Computed values

| Formula | Space group | System | Method | Remark | Result |
|---|---|---|---|---|---|
| m-ZrO2 | - | Zr-site La, charge +2, spin 3/2, about C1 symmetry, nucleus: La with 7 O at 2.35 to 2.42 Å, part of the defect, 4.33 Å from the atom with the most spin | r2SCAN on HSE06 geometries | a lower, rearranged state exists; the isotropic part lacks core polarization | ¹³⁹La isotropic hyperfine coupling constant 75.2 MHz; ¹³⁹La dipolar hyperfine term A_dip (A∥ = A_iso + 2A_dip) -9.95 MHz |
| amorphous multicomponent oxide with In, Ga and Zn cations in a mole ratio of 3:1:2 | - | Zn atom (bonded to 4 O; 2.83 Å from the defect) at interstitial H (charge +1; as a hydroxyl; nearest metals Zn at 2.2 Å, Ga at 2.5 Å, Ga at 2.8 Å, Zn at 2.8 Å and In at 3.0 Å) | LAK on r2SCAN geometries | such values missed their lab check; a learned potential made the glass | ⁶⁷Zn C_Q 16.3 MHz |
| a-InZnO (In:Zn = 1:1) | - | In atom (bonded to 6 O at 2.13 to 2.50 Å), defect-free, quenched sample 1 | r2SCAN | such values missed their lab check, which had only other elements; a learned potential made the glass | ¹¹⁵In C_Q -129 MHz; quadrupole asymmetry parameter η 0.64 |
| reaction Al(CH3)(Cp)* → Al(Cp)* + CH3* on Al-terminated Al3Ti(110) | - | - | optB88-vdW//rev-vdW-DF2 | the same calculation in rev-vdW-DF2 missed its lab check | forward activation barrier from the adsorbed reactant 0.11 eV |
| ordered Ge0.25Si0.75 | P-4m2, no. 115 | interstitial H, an ordered alloy, with the pure elements as reservoirs | HSE06 | a lower state may be missing; not checked against measurements | defect formation enthalpy with the Fermi energy at midgap 1.40 eV; most stable charge state with the Fermi level at midgap 1 e; formation energy (charge +1, Fermi level at VBM) 0.93 eV; formation energy (charge -1, Fermi level at VBM) 2.09 eV |
| Sr-substituted polar orthorhombic ZrO2 with Sr on 3.12% of cation sites and 1.56% of the O sites vacant to compensate it | - | (111) film at -1% biaxial strain, one quasi-random Zr31SrO63 cell | r2SCAN+rVV10 | - | volume per cation site 33.76 Å³; d_polar, anion average, referenced to fluorite sites 0.289 Å; σ_∥ (mean in-plane stress, tensile positive) -3.7 GPa |
| gas-phase addition pathway from MoOF4 + CH3OH to Mo(CH3O)(OH)F4 | - | - | PW6B95-D3(BJ)//ωB97X-D3(BJ) (ωB97X-V for some structures) | not checked against measurements | activation enthalpy at 298 K relative to the separated reactants on the singlet surface 78.0 kJ mol⁻¹ |
| C | Fd-3m, no. 227 | substitutional Ti impurity, charge 0 | r2SCAN | such values missed their lab check | initial-state C 1s core-level shift (CLS) in binding energy vs. pristine bulk, mean over 3 atoms 1.8 Å from the defect centre -1.72 eV; initial-state C 1s core-level shift ΔE_B with respect to the perfect crystal for the atom at 2.1 Å from the defect centre -1.80 eV; initial-state C 1s core-level shift (CLS) in binding energy vs. pristine bulk, mean over 3 atoms 2.2 Å from the defect centre 0.57 eV; initial-state C 1s core-level shift (CLS) in binding energy vs. pristine bulk, mean over 3 atoms 2.5 Å from the defect centre 0.62 eV; initial-state C 1s core-level shift (CLS) in binding energy vs. pristine bulk, mean over 5 atoms 2.6 Å from the defect centre -0.03 eV |
| TiAl | P4/mmm | H migration by the interstitial mechanism, no tunneling, in the slowest direction, along [001] | RPBE + harmonic transition-state theory on rescaled r2SCAN geometries and vibrations | not checked against measurements; run without spin, though r2SCAN would give the crystal moments | base-10 logarithm of the diffusivity D (m²/s) at 100 °C -16.1; base-10 logarithm of the diffusivity D (m²/s) at 400 °C -11.3; base-10 logarithm of the diffusivity D (m²/s) at 800 °C -9.2; apparent activation energy of the diffusion coefficient at 400 °C 0.78 eV; log₁₀ of the diffusivity prefactor in m²/s at 400 °C -5.5 |
| CuAl2 | I4/mcm, no. 140 | H_i-N_i defect pair, θ phase structure, 96-site supercell, 2.94 Å apart, sharing no host neighbours, H beside 2 Al, N beside 4 Al | RPBE on rescaled r2SCAN geometries | not checked against measurements | E_bind (> 0 attractive, < 0 repulsive) 0.061 eV |
| N2(ads) → 2 N(ads) on Ir(111) covered with 3.9 NH nm⁻² | - | 1.03 nm² cell | rev-vdW-DF2 | this method missed its lab check on clean surfaces' barriers; the layer rearranges into a lower form than its reference; the barrier may be far too high, as the path may not begin at the reactant's lowest pose; counts from the reactant's rearranged layer; the top may be too high, as its layer is in a higher form than the reactant's; the search may have missed a lower arrangement of the layer | forward activation barrier from the adsorbed reactant 2.91 eV; E_a of the reverse step, with the products adsorbed apart as the reference 2.49 eV |
| GaSb | F-43m, no. 216 | intrinsic SF on (111), under 2% compressive biaxial strain in the plane | LDA on r2SCAN geometries | - | electron potential energy discontinuity at the fault, positive if higher on the cation-face side -0.028 eV |
| GaCl3 on hydroxyl-covered wurtzite ZnO (10-10) with μ1-OH, bridging OH and H2O densities of 3.0, 3.0 and 3.0 nm⁻², respectively | - | coverage 0.75 per nm², intact | r2SCAN+rVV10 | not checked against measurements; counts from the monomer, though the vapour can be largely dimers; a bond of the surface opens | ΔE_ads (negative means binding) -2.13 eV |
| two-atom system of uncharged Zr and Hg in free space | - | lowest electronic state found, spin-unrestricted | scalar-relativistic r2SCAN | - | N_α − N_β at R = 0.9 Å 2; N_α − N_β at R = 1 Å 4; N_α − N_β at R = 1.1 Å 4; N_α − N_β at R = 1.2 Å 4; N_α − N_β at R = 1.3 Å 4; N_α − N_β at R = 1.4 Å 4 |
| gas-phase ligand-exchange reaction AlF3 + Si2H6 → AlHF2 + SiH3SiH2F | - | - | ωB97X-D3(BJ) | - | ΔS_r(T = 298 K, P = 1 bar) 23.7 J/(mol K); ΣZPE(products) − ΣZPE(reactants) -1.4 kJ mol⁻¹ |
| Nb | Im-3m, no. 229 | interstitial Cl | LAK + defect scattering theory | - | specific residual resistivity (dilute limit) 8.33 μΩ cm per at.% |
| gaseous Ru(CO)4(NCMe) | - | name: (acetonitrile)tetracarbonylruthenium | ωB97X-D3(BJ) | - | Hirshfeld atomic charge of Ru 0.17 e; minimum Hirshfeld fragment charge of one carbonyl ligand -0.10 e; highest Hirshfeld charge on any carbonyl ligand -0.05 e; Hirshfeld charge on the acetonitrile ligand 0.19 e |
| F-terminated bixbyite In2O3(111) (3.4 F nm⁻²) | - | ligand transfer F* + Al(CH3)3 → CH3* + AlF(CH3)2, which hands CH3 to a top In atom (originally bonded to 3 O and 3 F), 1.78 nm² cell | transition-state theory on RPBE//r2SCAN+rVV10 | r2SCAN+rVV10 missed its lab check on barriers; a higher saddle may lie on the way; the products lie above the transition state | base-10 logarithm of the forward rate constant in s⁻¹ at 150 °C, with the adsorbed state as the initial state 1.4; base-10 logarithm of the forward rate constant in s⁻¹ at 250 °C, with the adsorbed state as the initial state 3.3; base-10 logarithm of the forward rate constant in s⁻¹ at 350 °C, with the adsorbed state as the initial state 4.6 |
| amorphous multicomponent oxide with In, Ga and Zn cations in a mole ratio of 2:1:1 | - | In atom (bonded to 6 O; 3.78 Å from the defect) at an O vacancy holding two H (charge 0; as two H on metals; the missing O was bonded to 1 In, 1 Ga and 1 Zn; nearest metals Zn at 1.5 Å, Ga at 2.0 Å, In at 2.2 Å, Ga at 2.8 Å and Zn at 3.7 Å) | r2SCAN | not checked against measurements; a learned potential made the glass; with the core hole its sign may differ | initial-state In 1s binding energy relative to the average for indium in the defect-free film -0.43 eV; initial-state indium 1s core-electron binding energy minus that of the same atom without the defect -0.28 eV |
| Ta(CH3)2NCl2 on N-terminated ε-TaN(10-11) | - | - | rev-vdW-DF2 | some starts fell apart, so it may be short-lived | net QTAIM charge on the adsorbate -1.39 e; adsorbate-induced work function change, one adsorbate per 1.12 nm² 0.59 eV; maximum harmonic vibrational wavenumber of the adsorbate 3006 cm^-1 |
| isolated W atom on a suspended pristine 1H-MoTe2 monolayer | - | where it lands, in a periodic sheet of 63 atoms | r2SCAN+rVV10 | - | HOMO energy relative to the vacuum level on the atom's side -4.64 eV; lowest unoccupied eigenvalue aligned to the electrostatic vacuum potential on the atom's side -4.02 eV |
| Ta2O5 glass | - | reaction Ta-O + H2 → Ta-H + H-O of one molecule with one Ta-O bond, mean over 3 typical bonds | rev-vdW-DF2 on r2SCAN+rVV10 geometries | the same calculation in r2SCAN+rVV10 missed its lab check on reaction energies; a learned potential made the glass; the search is unsure in glasses with a metal; reducing the cations instead may be far more favourable; at some sites the attacked bond doesn't fully break | reaction energy relative to the gas-phase molecule and the pristine glass (negative = exothermic) 1.31 eV |
| cyclo[CH(SiH)CHCHCHCH] adsorbed on Si-terminated Mo3Si(110) | - | - | optB88-vdW//rev-vdW-DF2 | the same calculation in rev-vdW-DF2 missed its lab check; some starts fell apart, so it may be short-lived | formation energy (gas-phase references: SiH4, CH4, H2) 4.77 eV |
| gas-phase reaction GeH3Br → GeH2 + HBr | - | - | transition-state theory on ωB97M-V | not checked against measurements | lg(k∞/s⁻¹) at T = 200 °C -10.0; lg(k∞/s⁻¹) at T = 300 °C -5.8; lg(k∞/s⁻¹) at T = 400 °C -2.8 |
| adlayer of N(CH3)3 on Al-terminated D023-ZrAl3(110) | - | 1.47 nm² cell | optB88-vdW//rev-vdW-DF2 | not checked against measurements | adsorption energy per adsorbate averaged over the adlayer, 0.7 per square nanometre, negative if bound -1.20 eV; adsorption energy per adsorbate averaged over the adlayer, 1.4 per square nanometre, negative if bound -1.14 eV; adsorption energy per adsorbate averaged over the adlayer, 2.0 per square nanometre, negative if bound -1.08 eV; adsorption energy per adsorbate averaged over the adlayer, 2.7 per square nanometre, negative if bound -1.03 eV |
| amorphous InGaZnO4 (cooled at 270 K/ps) | - | O atom (bonded to 2 In and 1 Zn; 2.90 Å from the defect) (the lower in shift of 2 such) at an O vacancy (charge 0; the missing O was bonded to 1 In, 2 Ga and 1 Zn; nearest metals In at 1.2 Å, Ga at 1.7 Å, Ga at 2.3 Å, Zn at 2.6 Å and In at 3.6 Å) | r2SCAN | not checked against measurements; a learned potential made the glass; with the core hole its sign may differ | initial-state O 1s binding energy relative to the average for oxygen in the defect-free film -0.33 eV; initial-state oxygen 1s core-electron binding energy minus that of the same atom without the defect 0.14 eV |
| interstitial H near the Si(001)/Si3N4 interface | - | 1.6 Å into the Si from interface 2, bonded to 2 Si at charge +1, bonded to 1 Si at charge -1 | HSE06 | one site in one model; one charge is only metastable; this method missed its lab check; includes rebonding | vertical trap level E_T − E_V(Si) for charge 0 → +1 0.46 eV; E_relax after vertical transition (0 → +1) 0.78 eV; mass-weighted atomic displacement on charge capture or emission, ΔQ (+1/0) 2.4 amu^½ Å |
| the reaction cyclo[CH2CH2CH2CH2CH2]* → cyclo[CH2CH2CH2CH2CH]* + H* on Si-terminated C54-TiSi2(111) | - | - | rev-vdW-DF2 | this method missed its lab check | forward activation barrier from the adsorbed reactant 1.43 eV; transition-state energy relative to the gas-phase reactant 1.02 eV |
| amorphous In-Ga oxide (In:Ga = 2:1) | - | In atom (bonded to 6 O; 2.47 Å from the defect) at interstitial H (charge -1; as a hydroxyl; nearest metals In at 2.5 Å, Ga at 2.5 Å, In at 2.6 Å, In at 2.6 Å and In at 2.9 Å) | LAK on r2SCAN geometries | such values missed their lab check, which had only other elements; a learned potential made the glass; it may ionize in a larger cell; metals trap two of the electrons, and in HSE06 such forms are almost never as stable as charge +1; includes a lasting rearrangement of the glass | ¹¹⁵In C_Q 241 MHz |
| Si | Fd-3m, no. 227 | silicon recoil atom, bonded to 4 Si, 144-atom cell at 0 K, kicked about 3° off [-1-1-1], 69° from pointing at a bonded neighbour, on a line that passes 2.0 Å from the Si atom 4.0 Å ahead, one trajectory after a recoil of 10.9 eV | r2SCAN molecular dynamics | - | potential energy relative to the perfect crystal at 37.09 fs 7.29 eV; potential energy relative to the perfect crystal at 57.81 fs 8.89 eV; potential energy relative to the perfect crystal at 85.08 fs 9.65 eV |
| F filling a single Ni vacancy 4.4 Å beneath the δ-Ni2Si(100) surface with Ni termination | - | axes b < a < c | rev-vdW-DF2 | this method missed its lab check on pure metals; the clean slab may be magnetic | ΔE_sub for μ(F) = E(HF gas) − ½ E(H2 gas) and μ(Ni) = E(FM solid Ni) 3.01 eV |
| NH2O⁻-mediated Si–O bond scission in the SiO2 model cluster Si(OSiH3)2(OH)-OSiH3 in water | - | 3 further explicit waters, etchant at 1 mol/L, associative path | ωB97M-V/SMD//B3LYP-D4 | this method missed its lab check | electronic energy of the third intermediate (an adduct) with respect to the isolated reactants -96.7 kJ mol⁻¹; ΔE_elec of TS4 (Si–O cleavage) vs. separated reactants -51.9 kJ mol⁻¹; electronic energy change from the isolated reactants to the product complex -80.8 kJ mol⁻¹ |